DFT results

diamond cubic Si [#227], arsenic on a lattice site next to fluorine in an interstitial position, charge +1, spin 1/2, about Cs symmetry, nucleus: Si with 3 Si at 2.34 to 2.35 Å and 1 As at 2.39 Å, 3.44 Å from the atom with the most spin
functional: r²SCAN on HSE06 geometries
remark: this charge is never the stable one; probably depends on the cell's size; the isotropic part lacks core polarization
isotropic HFCC of ²⁹Si: -22.2 MHz
²⁹Si dipolar hyperfine coupling T (A∥ = a_iso + 2T): 0.32 MHz